DFT results

Formula	Space group	System	Theory	Average DOS within approximately ±0.4 eV of the Fermi level [states/eV per atom]
Y₈SnSb₃Te₄	R3̄m, No. 166	neutral Te_Sb center, 32-site supercell	LDA	0.404
Ca₃Mg₂Ag	P4/mmm, No. 123	neutral Mg_Ag center, 24-site supercell	PBEsol	0.799
C14 YOs₂	-	Ca_Y center, doped with 25% calcium	r²SCAN	0.880
Pd₂AgSe₄	I4₁/amd, No. 141	In_Ag center, on 1 of 4 sublattice sites	HSE06	0.450
Zr4VC2N3	Imm2	neutral C vacancy (site 1 of 2), 30-atom cell	HSE06	0.282
V5Ga2Si	I4/mcm	Al substituting for Ga, 25% Al	r²SCAN+rVV10	0.554
Nb₄Pd₈TlInGa₂	Fmmm, No. 69	-	BEEF-vdW	0.669
cupric oxide	P4₂/mmc, No. 131	Ge_O center, doped with 25% germanium	HISS	0.004